amorphous InZnO_x (In/Zn = 1/1), O atom (of a hydroxyl; neighbours Zn at 2.18 Å (which has 5 O), In at 2.24 Å (5 O), In at 2.25 Å (5 O); H at 0.986 Å; 0.99 Å from the defect) at interstitial H (charge +1; as a hydroxyl; nearest metals Zn at 2.3 Å, Zn at 2.3 Å, Zn at 2.6 Å, In at 2.6 Å and In at 2.8 Å), broadening = 1 eV, energy calibrated to expt. ZnO peak by LAK with a full core hole on r2SCAN geometries (remark: not checked against measurements; a learned potential made the glass) => σ<sub>peak</sub> of the O K-edge absorption (single peak) 1.21 Mb
non-crystalline In–Ga–Zn oxide with [In]:[Ga]:[Zn] = 2:3:1, O atom (of a hydroxyl; neighbours Ga at 1.91 Å (which has 5 O), In at 2.16 Å (6 O); H at 0.979 Å; 0.98 Å from the defect) at interstitial H (charge +1; as a hydroxyl; nearest metals Ga at 2.4 Å, Ga at 2.7 Å, In at 2.7 Å, Zn at 2.8 Å and Ga at 2.9 Å), broadening = 1 eV, energy calibrated to expt. ZnO peak by r2SCAN with a full core hole (remark: not checked against measurements; a learned potential made the glass) => O K-edge σ<sub>abs</sub> at peak 1 of 3 1.25 Mb, peak absorption cross section at the oxygen K edge (2nd peak out of 3) 1.05 Mb, σ<sub>abs</sub> at the 3rd of 3 O K-edge peaks 0.50 Mb